Computed values

formula; space group; case; theory; result
tetragonal RhPdAs; P4/nmm; -; DFT (r2SCAN); "density 10.12 g/cm³; energy above competing phases -32 meV/atom; cohesive energy 4.63 eV/atom; states at Fermi level 0.14 per eV per atom"
orthorhombic LaLu2BiO6; Pmc2_1; non-spin-polarized; DFT (PBE); volume 15 Å³/atom
Li8Fe3N6; C2/c; -; DFT (r2SCAN); "density 3.11 g/cm³; energy above competing phases 34 meV/atom; cohesive energy 3.76 eV/atom; states at Fermi level 0.27 per eV per atom"
triclinic La5Cr3Tc3O18; P1; -; DFT (r2SCAN); "density 6.64 g/cm³; energy above competing phases 30 meV/atom; cohesive energy 6.26 eV/atom"